DFT results

HSE06 gives Zr substituting for Y in Mg2Y [I41/amd] (1 in 8) a density of states within about 0.4 eV of the Fermi level of 0.713 states/eV per atom.
PBEsol predicts that intermetallic CoPtNi$_{3}$ [I4mm] has a density of states within about 0.4 eV of the Fermi level of 1.382 states/eV per atom, a spin polarisation near the Fermi level of -54.68 % and a largest spin moment on one atom of 1.781 μB.
r2SCAN gives VSi2 [I4/mmm] a density of states within about 0.4 eV of the Fermi level of 0.402 states/eV per atom.
r²SCAN+rVV10 predicts that strontium nickel antimonide (SrNi$_{2}$Sb$_{2}$) [P4/nmm] has a density of states within about 0.4 eV of the Fermi level of 0.570 states/eV per atom.
PBEsol gives In substituting for Mo in MoP2 [Cmc21] (1 in 12) a density of states within about 0.4 eV of the Fermi level of 0.250 states/eV per atom.
PBEsol predicts that intermetallic NbRhNi$_{2}$ [Pmmn] has a density of states within about 0.4 eV of the Fermi level of 0.654 states/eV per atom.
r2SCAN predicts that neutral antisite scandium on the palladium sublattice in intermetallic ScPdNiGa [F$\bar{4}$3m] (32-atom host supercell) has a density of states within about 0.4 eV of the Fermi level of 0.587 states/eV per atom.
r2SCAN predicts that an arsenic-for-silicon substitution in europium platinum silicide (EuPt$_{2}$Si$_{2}$) [C2/m] (site fraction 1/12) has a density of states within about 0.4 eV of the Fermi level of 1.110 states/eV per atom, a net spin moment of the cell of 0.009 μB and a largest spin moment on one atom of 6.752 μB.
r²SCAN+D3(BJ) gives a neutral Pt vacancy (4-fold site) in Ca2Pt3PdAl4 [P-4m2] (40-atom cell) a density of states within about 0.4 eV of the Fermi level of 0.434 states/eV per atom.
r2SCAN predicts that Ca2AgPdZn [C2/c] has a density of states within about 0.4 eV of the Fermi level of 0.476 states/eV per atom and an energy of mixing from Ca2Pd2Zn and Ca2Ag2Zn in the Immm structure of 9.513 meV/atom.
PBEsol predicts that lutetium iridium boride (LuIr$_{3}$B$_{2}$) [P6/mmm] has a density of states within about 0.4 eV of the Fermi level of 0.325 states/eV per atom.
PBEsol gives a tantalum-for-platinum substitution in intermetallic CoPt$_{3}$ [Pm$\bar{3}$m] (site fraction 1/24) a density of states within about 0.4 eV of the Fermi level of 1.245 states/eV per atom, a spin polarisation near the Fermi level of -46.77 % and a largest spin moment on one atom of 1.845 μB.